Simulation summary

Crystal & Symmetry & Method & DOS within ~0.4 eV of E$_F$ [states/eV per atom] \\
\hline
CaMgGe$_2$Si$_2$ & R3m & PBEsol & 0.225 \\
CaCu5-type LaCu$_5$ & - & SCAN & 0.576 \\